MgAg2GeS2Te2 in #42
functional: DFT (PBEsol)
θ_D from elastic constants: 191.6 K

Al2RhRu3Ti2 in #123
functional: PET-OMAD-S (machine-learned potential)
lowest zone-center optical phonon frequency (negative if imaginary): 88.69 1/cm